DFT results

| formula | symmetry | system | theory | remark | result |
|---|---|---|---|---|---|
| ScAlN2 | P3m1 | - | GW (G0W0@PBE) | - | computed min. direct gap 4.306 eV |
| Ruddlesden–Popper O$_{10}$Sr$_{4}$V$_{3}$ | - | (001)-plane biaxial strain: +1% | LDA | - | density of states within about 0.4 eV of the Fermi energy 0.352 states/eV per atom; near-E$_{F}$ spin polarization 14.94 %; largest atomic spin magnetic moment 0.261 μ_B |
| CuIr | P4/mmm | with the lattice vectors of AlCu | LDA | doubtful | magnetic moment 0.00 μB/atom |
| CsF$_{5}$NiPd | Imma | - | PBE+U | - | atomic volume 16.9 Å³/atom |